Calculated properties

CsGd2Ag3Se5 in Cmcm | r2SCAN+rVV10 | Curie-Weiss temperature θCW -13 K
BaPd2Al9 in P6/mmm | r2SCAN meta-GGA | L* 85 | color coordinate a* 0.00 | CIE b* -1 | C*ab 1
Sr2ZrPt4Ga3 in P-4m2 | r2SCAN meta-GGA | bare Drude plasma energy 3.06 eV | unscreened plasma energy (minimum over polarisation directions) 1.55 eV | position of the lowest plasmon resonance 13.21 eV | Q_LSP (−ε′/ε″) at 633 nm 0.45 | solar absorptance of an opaque sample 43 % | VLT (10 nm film) 35 %
C7H3AgN2O2S in P21/c | r2SCAN+rVV10 shifted to the HSE06 gap | energy at which direct absorption first reaches 1 per micrometre 3.15 eV | theoretical absorption onset energy minus bandgap 0.16 eV | energy at which direct absorption first reaches 10 per micrometre 3.85 eV | optical absorption coefficient for vertical transitions at a wavelength of 589 nm 0.00 per μm | η_max of an ideal 0.5 μm thick solar cell (direct transitions only) 3.0 %